DFT results

Calculations on the (110) facet of VMnCoSi in F-43m (slab thickness = 5.9 Å) with GGA-PBEsol yield a density of states within about 0.2 eV of the Fermi energy of 0.874 states/eV per atom, a spin polarization near the Fermi level of -9.26 % and a max. atomic spin moment m_s of 0.637 Bohr magnetons. Calculations on the (010) facet of Ti2Ta2Zn in Fmmm (slab thickness = 8.7 Å) with r2SCAN meta-GGA yield a density of states within about 0.2 eV of the Fermi energy of 1.231 states/eV per atom. Calculations on the (010) surface of TiAl2 in Pmmn (3.7 Å film) with r2SCAN meta-GGA yield a density of states within about 0.2 eV of the Fermi energy of 1.237 states/eV per atom. Calculations on a (11-20) thin film of Pt2PdTe6 (approximately 10 Å in thickness, {10-10}-oriented with respect to the parent hexagonal axes) with HSE06 hybrid DFT (remark: doubtful) yield a density of states within about 0.2 eV of the Fermi energy of 0.201 states/eV per atom. Calculations on NpPd2Si2 in I4/mmm with HISS (remark: not the ground state) yield a density of states within about 0.2 eV of the Fermi energy of 0.460 states/eV per atom, a spin polarization near the Fermi level of -18.91 % and a max. atomic spin moment m_s of 3.767 Bohr magnetons. Calculations on the (11-20) surface of BaGeAs in P-6m2 (13.7 Å film) with optB88-vdW yield a density of states within about 0.2 eV of the Fermi energy of 0.252 states/eV per atom. With HSE06 hybrid DFT, we obtain for ZrNbAlC in P-6m2 a density of states within about 0.2 eV of the Fermi energy of 0.281 states/eV per atom. Calculations on BaIrIn2 in Cmcm with r2SCAN+D3(BJ)-ATM yield a density of states within about 0.2 eV of the Fermi energy of 0.462 states/eV per atom. With HISS, we obtain for Rh4CoAl5 in P4/mmm a density of states within about 0.2 eV of the Fermi energy of 0.154 states/eV per atom, a spin polarization near the Fermi level of 40.20 % and a max. atomic spin moment m_s of 1.443 Bohr magnetons. Calculations on the (001) facet of AgAl in Pmmn (slab thickness = 14.2 Å) with TM (remark: doubtful) yield a density of states within about 0.2 eV of the Fermi energy of 0.383 states/eV per atom. Calculations on the (100) surface of FePt2Ni in I-4m2 (5.6 Å film) with GGA-PBEsol yield a density of states within about 0.2 eV of the Fermi energy of 1.238 states/eV per atom and a max. atomic spin moment m_s of 3.199 Bohr magnetons. Calculations on the (100) facet of LaPtGa2Al in Imm2 (slab thickness = 4.3 Å) with GGA-PBEsol yield a density of states within about 0.2 eV of the Fermi energy of 0.869 states/eV per atom. With HISS, we obtain for a (110) thin film of NbRhAl2 (~8 Å thick, indexed on the ordered crystal's axes, outermost Al replaced by Cu) a density of states within about 0.2 eV of the Fermi energy of 0.533 states/eV per atom. Calculations on IrSi in P2_1/c with GGA-PBEsol yield a density of states within about 0.2 eV of the Fermi energy of 0.094 states/eV per atom. Calculations on the (110) facet of TiHfCN in P4/mmm (slab thickness = 8.8 Å) with GGA-PBEsol yield a density of states within about 0.2 eV of the Fermi energy of 0.239 states/eV per atom. Calculations on the (100) facet of YTi2Ir2 in I4/mmm (slab thickness = 6.3 Å) with HSE06 hybrid DFT yield a density of states within about 0.2 eV of the Fermi energy of 0.739 states/eV per atom.